At the hybrid DFT (HSE06) level, the C interstitial near the Al₂O₃/4H-SiC(0001) interface (1.1 Å into the amorphous Al2O3 from interface 1, the Si face, (0001), of 4H-SiC against Al2O3, bonded to 1 Al + 2 O at charge +2, bonded to 3 Al + 1 O at charge -2) (remark: one site in one model; its depth differs with its charge; this method missed its lab check) shows a C1̄3 Fermi contact hyperfine constant A_iso of the most spin-polarized atom, charge state -1 of 102.0 MHz.
At the hybrid DFT (HSE06) level, C on Ga's site with added H near the interface of Si3N4 on the polar faces of GaN (5.7 Å into the GaN from interface 1, the Ga face, (0001), of GaN against Si3N4) (remark: one site in one model; the passivant doesn't stay bonded at the defect; this method missed its lab check) shows a C1̄3 Fermi contact hyperfine constant A_iso of the most spin-polarized atom, charge state +1 of 171.8 MHz.